formula	space group	system	theory	remark	Drude plasma energy (along c) [eV]	resistivity times mean free path, ρλ (along c) [10⁻¹⁶ Ω m²]
BaLaAu2As2	P-3m1	on the lattice of BaLaNi2As2	PBEsol	doubtful	1.136	139.2